crystal; space group; case; method; result
tetragonal WVN₂; P4/mmm; at 2.5 GPa; DFT-PBEsol; density of states within about 0.2 eV of the Fermi level 0.701 states/eV per atom
beta′-AgZn; -; -; DFT (LDA); "density of states within about 0.2 eV of the Fermi level 0.236 states/eV per atom; mean Fermi velocity 14.26 10⁵ m/s"